* LaCl2I (P21/m): SCAN+rVV10 (remark: doubtful) CBM effective mass 4.25 m0